crystal, space group, case, functional, computed band gap [eV]
orthorhombic RbTl2F7, Cmmm, "(100) surface plane, 13.8 Å slab", r²SCAN, 2.67
rhombohedral KYTe2, R-3m, -, sX-LDA, 1.69